r²SCAN predicts that a (0001)-oriented surface of YZnPO (R-3m, no. 166) (Zn-terminated, with P beneath) has a mean tensile surface stress (τ11 + τ22)/2 of -0.1 N/m. r²SCAN+rVV10 gives a (010)-oriented surface of LuPS4 (P21/c, no. 14) (terminated by half a layer of S, with half a layer of S, Lu, PS, 2 S, PS, Lu, 2 S, 2 S and Lu beneath) a mean tensile surface stress (τ11 + τ22)/2 of -0.2 N/m. r²SCAN+rVV10 gives a (0001)-oriented surface of Tb5Sb3 (P63/mcm, no. 193) (terminated by half a layer of Tb, with Tb3Sb3 beneath) a mean tensile surface stress (τ11 + τ22)/2 of 1.0 N/m. r²SCAN predicts that a (10-11)-oriented surface of YIr3B2 (P6/mmm, no. 191) (terminated by half a layer of Ir, with B beneath) has a mean tensile surface stress (τ11 + τ22)/2 of -0.1 N/m.